First-principles data

compound  space group  case  theory  density of states within about 0.4 eV of the Fermi level [states/eV per atom]
Ba2Au3Si (barium gold silicide)  #25  Ga_Au (next to 2 Si), 1 in 12  LDA  0.524